Ga3NiYCa(001) surface (space group No. 115), spin-restricted / DFT-PBEsol / work function 2.60 eV
AlTi2Hf(100) surface (space group No. 139) / DFT-r2SCAN / work function 3.98 eV
Os4ReTa2GeB2(311) surface (space group No. 127) / DFT-r2SCAN / work function 4.87 eV
Ni3Tm2Si5(121) surface (space group No. 72), spin-restricted / DFT-r2SCAN / work function 3.39 eV
Pd4SrB(11-22) surface (space group No. 191) / DFT-r2SCAN / work function 3.68 eV
β-MnB(210) surface / DFT-r2SCAN / work function 4.89 eV
Zn5Sr(21-32) surface (space group No. 191) / DFT-r2SCAN / work function 3.43 eV
Ni4ZrAs2(201) surface (space group No. 136), spin-restricted / DFT (LDA) / work function 4.72 eV
Cs2Sc4S5 (space group P-3m1), (0001) surface / r2SCAN+rVV10 / work function 2.86 eV
Ir2TbP(201) surface (space group No. 62) / DFT-r2SCAN / work function 3.90 eV
BeTiSi(10-14) surface (space group No. 194) / DFT-r2SCAN / work function 4.60 eV
TiLaN2(103) surface (space group No. 129) / DFT-r2SCAN / work function 2.95 eV